- CaSn2Zn3O6 (P4mm): MN15-L density of states within about 0.4 eV of the Fermi level 0.057 states/eV per atom
- Ni5Co2SiGe3 (P3m1), +5.4% shear strain between [1-100] and [11-20]: optB88-vdW density of states within about 0.4 eV of the Fermi level 0.673 states/eV per atom